Simulation summary

formula  case  method  remark  result
InGaZnO4 (amorphous, low density, 4.75 g/cm³)  Ga atom (bonded to 4 O at 1.81 to 1.92 Å), pristine, quenched model 8  r2SCAN  such values missed their lab check; a learned potential made the glass  quadrupole coupling C_Q of ⁷¹Ga -16.9 MHz; field-gradient asymmetry η 0.58
rearranged form of amorphous Si3N4 with NH2 and NH, then modified (added HCl: 5.2 per nm²)  recoil ejection of NH4 from the surface, kick along the outward normal to the group NH4 as a whole, which has no covalent bonds to the surface and whose N lies 1.01 Å below the highest atom, 1.16 nm² cell at 0 K  r2SCAN  not checked against measurements; it's an ion on the surface but leaves neutral, so this includes moving an electron; a learned potential made the glass  frozen-atom removal energy (to take neutral NH4 far away with every atom frozen) 5.45 eV
amorphous SiO2 surface bearing 4.1 OH groups per nm²  reaction OH* + aniline → NHPh* + H2O (surface group's replacement), 1.45 nm² surface cell  transition-state theory on HSE06-D3(BJ)//r2SCAN+rVV10  not checked against measurements; a higher saddle may lie on the way; one patch of a glass that a learned potential made  log10 of the rate constant of crossing the barrier in s⁻¹ (from the adsorbed state, 100 °C) -8.4; log10 of the rate constant of crossing the barrier in s⁻¹ (from the adsorbed state, 200 °C) -4.1; log10 of the rate constant of crossing the barrier in s⁻¹ (from the adsorbed state, 300 °C) -1.3; log10 of the rate constant of crossing the barrier in s⁻¹ (from the adsorbed state, 400 °C) 0.7
polar orthorhombic (Pca21) HfO2 with Sc on 12.5% of the cation sites and Nb on 12.5% of the cation sites  stress-free, one quasi-random Hf24Sc4Nb4O64 cell, uniform polarization reversal with the polar and spacer layers swapping roles  r2SCAN+rVV10  this method missed its lab check; real films switch at far lower fields  intrinsic coercive field from the path's steepest slope (forward) 14.3 MV/cm; intrinsic coercive field from the path's steepest slope (backward) 13.5 MV/cm
clean monoclinic HfO2(001) slab  surface O atom (bonded to 4 Hf; 2.8 Å below the adsorbate-free surface's top heavy atom) beside reacted H2O (split into OH (on Hf) and H (on O)), adsorption density 0.95 nm⁻²  HSE06 ΔSCF on r2SCAN+rVV10 geometries  its lab check passed, but had no case like this; the surface is metastable, as it has a lower form; other products may be lower  core-level O 1s binding energy (from the vacuum level of the adsorbate-free surface, calibrated to one measured line) 536.31 eV; core-level O 1s binding-energy shift (relative to the substrate's own line) 0.26 eV
clean Ru(0001)  reaction MoO2Cl2 → MoO2Cl* + Cl* at a full inhibitor layer of aniline (bound by aniline → C6H6N* + ½ H2; 1.9 per nm²), cell footprint 1.57 nm², gas pressure set to 10 Pa  transition-state theory on r2SCAN+rVV10  not checked against measurements; an upper limit; with estimated vibrations  log10 of the reaction probability per collision (400 °C) 0.0
adsorbed SiCl2N(C(CH3)(NCH(CH3)2))(CH(CH3)2) on CoSi(100) (Co/Si termination)  -  rev-vdW-DF2  -  net Bader charge on the adsorbate -0.32 e; work function change on adsorption (one adsorbate per 1.56 nm²) -0.66 eV; highest harmonic wavenumber of the adsorbate 3103 cm-1
Si(100)-(2×1), with one H on each dimer atom, after adsorbing 2.5 HF per nm²  1.18 nm² cell  r2SCAN+rVV10  a rebuilt layer, which a real surface needn't reach; this method missed its lab check on level shifts  shift of the vacuum level from the unmodified surface (against the potential deep in the slab) 0.32 eV
diamond (C)  nitrogen–vacancy centre (N(C)–V(C)), charge +1, atom: N with 3 C at 1.48 Å, part of the defect  r2SCAN ΔSCF  such values missed their lab check  core-level N 1s binding-energy shift (relative to N on C's site at charge +1) -3.21 eV; initial-state part of the N 1s shift (relative to N on C's site at charge +1) -3.82 eV; final-state (screening) part of the N 1s shift (relative to N on C's site at charge +1) 0.61 eV
aqueous conversion of [Ta(C4H5NO4)(OH)3] (distorted octahedral, singlet, ligand bound by 1 amine N and 2 carboxyl O) to [Ta(C4H6NO4)(OH)4] (octahedral, singlet, ligand bound by 2 carboxyl O, protonated at amine N)  balanced by liquid water; ligand, in any protonation state: L-aspartate  r2SCAN-D4/SMD//B3LYP-D4 with no outer waters  not checked against measurements  standard Gibbs energy change at 25 °C 11.3 kJ/mol
O-transfer step from adsorbed HCO to the Mo(321) surface, HCO* → CH* + O*  -  harmonic transition-state theory on rev-vdW-DF2  this method missed its lab check on barriers  log10 of the forward rate constant in s⁻¹ (200 °C) 10.9; log10 of the forward rate constant in s⁻¹ (300 °C) 11.3; log10 of the forward rate constant in s⁻¹ (400 °C) 11.5; log10 of the backward rate constant in s⁻¹ (300 °C, per site at unit coverages) -3.3
a-Al2O3 with an OH site density of 7.2 sites/nm²  full inhibitor layer of (tert-butyl)(dimethylamino)dimethylsilane (bound by SiMe2(tBu)(NMe2) + H* → SiC6H15* + C2H7N), inhibitor coverage 1.8 nm⁻² (molecules), 1.11 nm² cell  r2SCAN+rVV10  one patch of a glass that a learned potential made; the slab has a lower form; this layer may not form  diameter of the widest opening once the most weakly held molecule is removed 7.0 Å; fraction of the surface covered by the molecules' van der Waals spheres 0.76; diameter of the widest opening 3.3 Å; mean height of the molecules' top atoms above the surface 4.1 Å